When CoCO3 in R-3c (+1.5% uniaxial strain along [0001]) is calculated with HSE06, the computed direct band gap is 4.839 eV and the largest on-site spin moment is 2.750 μB.